Computed values

PET-MAD-S 1.6 (machine-learned potential) predicts that Mg₃CdS₃Se [Cm] has a formation energy of -1.42 eV/atom.
r2SCAN gives La₄SnSe₃ [I4/mmm] (uniaxial strain ε = +0.8% along [100]) a density of states within about 0.2 eV of the Fermi level of 0.441 states/eV per atom, an energy relative to the unstrained cell of 0.898 meV/atom and a uniaxial stress, positive in tension of 1.140 GPa.
Measurements on V2AlC (P63/mmc) find a band gap of 0 eV (MAX phase, a metal, no gap). optPBE-vdW gives V₂AlC MAX phase a theoretical band gap of 0.00 eV.
r2SCAN predicts that HfW2ZrSi4 [Pm] has a mean distance from the Zr site to its 7 nearest neighbours of 2.769 Å.
LDA gives RbNaO [F-43m] a formation energy of -1.14 eV/atom.
HSEsol predicts that AlNb₄ [C2/m] has a lowest optical phonon at the zone centre (negative if imaginary) of 102.3 cm⁻¹.
PBEsol+SOC gives La₃ZnGa₂ [P4/mmm] a density of states within about 0.2 eV of the Fermi level of 0.897 states/eV per atom.
PET-OMAD-S (machine-learned potential) gives MgCdPt₂In₂ [P-4m2] a highest zone-centre vibration of the computed cell of 236.2 cm⁻¹ and an energy of mixing from MgPtIn and CdPtIn in the F-43m structure of -3.352 meV/atom.